Pca2_1 HfO$_{2}$ (111) slab in vacuum (8 cation layers), polarization along c, H$_{2}$O adsorbed on both sides, 4 per side per 45 Å² surface cell / r²SCAN+rVV10 (remark: not checked against measurements) / effective coordination number in cation layer 7 (counted from the polarization's positive face) 6.6 / effective coordination number in cation layer 8 (counted from the polarization's positive face) 6.6
amorphous SiO$_{2}$ with a surface OH density of 4.1 nm⁻², etch step (*O)3SiF + CF4(g) → (*O)2SiF2 + *OCF3 (CF4 breaking the Si-O back bond), 1.45 nm² slab cell, reaction at the Si with starting bonds of 1.56 Å to F and 1.61, 1.62 and 1.63 Å to O, of which the 1.63 Å one is cleaved / HSE06-D3(BJ)//r²SCAN+rVV10 with a CCSD(T) cluster correction (remark: r2SCAN+rVV10 missed its lab check on barriers; one patch of a glass that a learned potential made; one site of one small amorphous model; the surface is metastable, as it has a lower form) / activation barrier (from the adsorbed state) 3.32 eV / transition-state energy (relative to the separated reactants) 2.81 eV / reverse barrier 4.45 eV / overall barrier (largest rise from any state to a later one) 3.32 eV